DFT results

Compound	System	Functional	Mean in-plane tensile surface stress [N/m]
(0001) δ-U2Ti surface	top layer a half layer of Ti, then 2 U	r2SCAN	1.1